First-principles data

TiAlN$_2$ (I4$_1$/amd, No. 141), bound C–vacancy pair, with the vacancy on the N site, / PBEsol on rescaled r2SCAN geometries (remark: not checked against measurements) / base-10 logarithm of the number of vacancies per host atom needed to bind half of the carbon atoms at 100 °C: -86.0 / base-10 logarithm of the number of vacancies per host atom needed to bind half of the carbon atoms at 400 °C: -47.6 / base-10 logarithm of the number of vacancies per host atom needed to bind half of the carbon atoms at 800 °C: -29.8